Simulation summary

Calculations on an O vacancy holding one H (charge 0; as H on metal; the missing O was bonded to 3 In and 1 Zn; nearest metals In at 1.8 Å, Zn at 2.2 Å, In at 2.5 Å, In at 2.7 Å and In at 2.8 Å) in underdense amorphous InGaZnO4 of density 5.53 g/cm³ with HSE06 on r²SCAN geometries (remark: not checked against measurements; a learned potential made the glass; it may ionize in a larger cell; this form is never the stable one in HSE06) yield a standard deviation σ of the entire In, Ga and H hyperfine pattern in ESR of 282.9 mT, a second-moment width √M_2 of the full In, Ga and H ESR hyperfine envelope omitting the nucleus with the largest share of M_2 of 15.9 mT and a spin delocalization (participation ratio, fraction of the ~170-atom cell) of 0.040.